According to SevenNet-0 (machine-learned potential), neutral antisite yttrium on the gallium sublattice (Y_Ga) (10-fold site) in YGa3 [C2/m, No. 12] (in the yttrium-rich limit, using a cell of 36 atoms) has a formation energy E_f of -0.7 eV.
According to SevenNet-l3i5 (machine-learned potential), a neutral Cu vacancy (next to 1 Co and 5 Cu) in TaNbCo2Cu2 [Cm] (36-atom cell, from the pure elements) has a formation energy E_f of 0.9 eV.
According to LDA+SOC, a neutral Mg vacancy in MgRh2In [P4/mmm] (32-atom cell, from the pure elements) (remark: doubtful: it includes the strain energy of another functional's geometry) has a formation energy E_f of 3.9 eV.
According to MACE-MPA-0+D3(BJ) (machine-learned potential), a neutral arsenic-site vacancy (V_As) (next to 3 W) in ordered W0.5Mo0.5AsBr [P3m1, No. 156] (vs. pure elements, 24 atoms/cell) has a formation energy E_f of 1.2 eV.